Sr₂RhRuO₆(0001) surface (#148), terminated by Rh over SrO₃ and, on the other side, terminated by SrO₃ over Ru; DFT-r2SCAN; mean surface energy γ: 1.49 J/m²; average isotropic surface stress (positive = tensile): -0.7 N/m
Cd₃BeS₄ (#215), sulfur self-interstitial (Sᵢ), in the growth that favours it most; r2SCAN with HSE06 band edges; defect formation energy E^f for a mid-gap Fermi level: 1.44 eV
Ca5Pt2 (C2/c), Ca migration by the vacancy mechanism, path: the easiest; r2SCAN on a learned potential's paths; diffusion energy barrier: 0.50 eV
Ho₂Zn(SO₄)₂(TeO₃)₂(0 1 0) surface (#2), terminated by O over O and OTe, from the bulk band edges; DFT-HSE06 (remark: 4f levels left out); ionization potential (IP): 8.45 eV